Relaxed structures from a DFT study of Hf(NH2)Br2 adsorbed on Hf/N-terminated HfN(100)

They can include metastable forms and reference structures, such as a clean host or a free molecule. Learned potentials proposed many of the starting structures, and made any amorphous part.

A slab (Br2H2Hf41N41, net moment 0.5 μB), relaxed in rev-vdW-DF2 with the first 40 atoms held:
86
Lattice="10.1277 0 0 0 10.1277 0 0 0 25" pbc="T T F"
N 0.01 0 6
Hf 5.074 0 6
N 3.048 1.013 6
Hf 8.112 1.013 6
Hf 1.023 2.026 6
N 6.087 2.026 6
Hf 4.061 3.038 6
N 9.125 3.038 6
N 2.035 4.051 6
Hf 7.099 4.051 6
Hf 0.01 5.064 6
N 5.074 5.064 6
Hf 3.048 6.077 6
N 8.112 6.077 6
N 1.023 7.089 6
Hf 6.087 7.089 6
N 4.061 8.102 6
Hf 9.125 8.102 6
Hf 2.035 9.115 6
N 7.099 9.115 6
Hf 0.01 0 8.265
N 5.074 0 8.265
Hf 3.048 1.013 8.265
N 8.112 1.013 8.265
N 1.023 2.026 8.265
Hf 6.087 2.026 8.265
N 4.061 3.038 8.265
Hf 9.125 3.038 8.265
Hf 2.035 4.051 8.265
N 7.099 4.051 8.265
N 0.01 5.064 8.265
Hf 5.074 5.064 8.265
N 3.048 6.077 8.265
Hf 8.112 6.077 8.265
Hf 1.023 7.089 8.265
N 6.087 7.089 8.265
Hf 4.061 8.102 8.265
N 9.125 8.102 8.265
N 2.035 9.115 8.265
Hf 7.099 9.115 8.265
Hf 5.103 0.003 10.52
Hf 0.989 2.012 10.525
Hf 4.075 3.029 10.522
Hf 7.106 4.023 10.526
Hf 10.122 5.046 10.517
Hf 3.049 6.078 10.516
Hf 6.094 7.101 10.519
Hf 9.115 8.133 10.525
Hf 2.019 9.125 10.517
N 3.045 1.013 10.56
N 6.089 2.021 10.559
N 9.12 3.038 10.563
N 2.036 4.044 10.561
N 5.079 5.063 10.562
N 8.111 6.078 10.569
N 1.015 7.084 10.555
N 4.059 8.109 10.56
N 7.103 9.119 10.574
N 0.013 10.127 10.552
Hf 8.114 1.015 10.657
Hf 3.053 1.012 12.695
Hf 2.038 4.054 12.701
Hf 5.066 5.072 12.704
Hf 8.111 6.073 12.71
Hf 1.026 7.079 12.69
Hf 4.045 8.094 12.703
N 1.046 2.031 12.797
Hf 6.031 2.046 12.815
N 4.023 3.053 12.803
Hf 9.142 3.088 12.833
N 7.084 4.081 12.796
N 0.021 5.097 12.796
N 3.044 6.071 12.839
N 6.074 7.073 12.848
N 9.136 8.068 12.801
N 2.054 9.103 12.82
Hf 7.059 9.056 12.834
Hf 0.049 10.101 12.848
N 5.036 10.109 12.782
N 8.115 1.012 12.855
Hf 8.067 0.964 14.929
N 9.983 10.089 15.136
H 9.942 9.126 15.487
H 0.599 0.452 15.645
Br 5.738 2.016 15.626
Br 9.378 3.279 15.609

A slab (Br2H2Hf41N41, net moment 0.6 μB), relaxed in rev-vdW-DF2 with the first 40 atoms held:
86
Lattice="10.1277 0 0 0 10.1277 0 0 0 25" pbc="T T F"
N 0.01 0 6
Hf 5.074 0 6
N 3.048 1.013 6
Hf 8.112 1.013 6
Hf 1.023 2.026 6
N 6.087 2.026 6
Hf 4.061 3.038 6
N 9.125 3.038 6
N 2.035 4.051 6
Hf 7.099 4.051 6
Hf 0.01 5.064 6
N 5.074 5.064 6
Hf 3.048 6.077 6
N 8.112 6.077 6
N 1.023 7.089 6
Hf 6.087 7.089 6
N 4.061 8.102 6
Hf 9.125 8.102 6
Hf 2.035 9.115 6
N 7.099 9.115 6
Hf 0.01 0 8.265
N 5.074 0 8.265
Hf 3.048 1.013 8.265
N 8.112 1.013 8.265
N 1.023 2.026 8.265
Hf 6.087 2.026 8.265
N 4.061 3.038 8.265
Hf 9.125 3.038 8.265
Hf 2.035 4.051 8.265
N 7.099 4.051 8.265
N 0.01 5.064 8.265
Hf 5.074 5.064 8.265
N 3.048 6.077 8.265
Hf 8.112 6.077 8.265
Hf 1.023 7.089 8.265
N 6.087 7.089 8.265
Hf 4.061 8.102 8.265
N 9.125 8.102 8.265
N 2.035 9.115 8.265
Hf 7.099 9.115 8.265
Hf 5.108 0.013 10.525
Hf 0.994 2.022 10.52
Hf 4.078 3.028 10.518
Hf 7.109 4.02 10.525
Hf 0.002 5.053 10.519
Hf 3.047 6.075 10.515
Hf 6.102 7.108 10.517
Hf 9.118 8.13 10.526
Hf 2.021 9.125 10.523
N 0.007 0.004 10.559
N 3.052 1.013 10.56
N 6.084 2.026 10.552
N 9.121 3.034 10.574
N 2.038 4.044 10.56
N 5.082 5.069 10.555
N 8.113 6.075 10.569
N 1.018 7.091 10.562
N 4.061 8.109 10.561
N 7.104 9.115 10.562
Hf 8.11 1.01 10.657
Hf 3.044 1.014 12.695
Hf 2.051 4.059 12.703
Hf 5.07 5.074 12.69
Hf 8.113 6.08 12.71
Hf 1.03 7.081 12.704
Hf 4.059 8.099 12.701
N 1.06 2.044 12.783
Hf 6.047 2.052 12.847
N 4.043 3.05 12.82
Hf 9.165 3.098 12.832
N 7.088 4.085 12.801
N 0.023 5.08 12.848
N 3.053 6.081 12.838
N 6.075 7.056 12.796
N 9.14 8.073 12.797
N 2.074 9.1 12.803
Hf 7.082 9.065 12.833
Hf 0.066 10.107 12.815
N 5.05 10.122 12.798
N 8.11 1.014 12.856
Hf 8.155 1.059 14.929
N 6.238 2.06 15.136
H 6.274 3.023 15.487
Br 0.357 0.007 15.625
H 5.493 1.568 15.642
Br 6.845 8.871 15.608

A slab (Br2H2Hf41N41), relaxed in rev-vdW-DF2 with the first 40 atoms held:
86
Lattice="10.1277 0 0 0 10.1277 0 0 0 25" pbc="T T F"
N 0.01 0 6
Hf 5.074 0 6
N 3.048 1.013 6
Hf 8.112 1.013 6
Hf 1.023 2.026 6
N 6.087 2.026 6
Hf 4.061 3.038 6
N 9.125 3.038 6
N 2.035 4.051 6
Hf 7.099 4.051 6
Hf 0.01 5.064 6
N 5.074 5.064 6
Hf 3.048 6.077 6
N 8.112 6.077 6
N 1.023 7.089 6
Hf 6.087 7.089 6
N 4.061 8.102 6
Hf 9.125 8.102 6
Hf 2.035 9.115 6
N 7.099 9.115 6
Hf 0.01 0 8.265
N 5.074 0 8.265
Hf 3.048 1.013 8.265
N 8.112 1.013 8.265
N 1.023 2.026 8.265
Hf 6.087 2.026 8.265
N 4.061 3.038 8.265
Hf 9.125 3.038 8.265
Hf 2.035 4.051 8.265
N 7.099 4.051 8.265
N 0.01 5.064 8.265
Hf 5.074 5.064 8.265
N 3.048 6.077 8.265
Hf 8.112 6.077 8.265
Hf 1.023 7.089 8.265
N 6.087 7.089 8.265
Hf 4.061 8.102 8.265
N 9.125 8.102 8.265
N 2.035 9.115 8.265
Hf 7.099 9.115 8.265
Hf 8.137 1.005 10.514
Hf 1.032 1.997 10.524
Hf 4.062 3.03 10.511
Hf 7.103 4.057 10.523
Hf 0.021 5.08 10.517
Hf 3.047 6.1 10.521
Hf 6.087 7.094 10.521
Hf 9.158 8.113 10.525
Hf 5.059 10.124 10.519
N 0.006 0.001 10.556
N 3.046 1.006 10.575
N 6.097 2.022 10.557
N 9.133 3.043 10.553
N 2.039 4.048 10.564
N 5.07 5.066 10.558
N 8.12 6.085 10.555
N 1.03 7.087 10.569
N 4.056 8.108 10.584
Hf 2.031 9.118 10.637
N 7.112 9.118 10.562
Hf 6.106 2.036 12.7
Hf 9.126 3.049 12.69
Hf 2.045 4.055 12.702
Hf 5.092 5.059 12.706
Hf 8.115 6.076 12.702
Hf 7.11 9.119 12.702
N 5.129 0.016 12.792
N 8.111 1.026 12.81
Hf 3.097 1.056 12.795
N 1.015 2.063 12.801
N 4.081 3.05 12.847
N 7.112 4.056 12.85
N 0.013 5.042 12.794
N 3.071 6.045 12.789
Hf 1.034 7.047 12.82
Hf 4.121 8.086 12.797
N 9.126 8.103 12.809
N 2.029 9.109 12.849
Hf 0.009 0.025 12.865
N 6.109 7.091 12.856
Hf 2.25 9.26 15.037
N 0.197 10.082 15.105
H 0.18 0.874 15.56
Br 0.947 6.938 15.572
H 9.628 9.496 15.58
Br 3.922 0.011 16.685
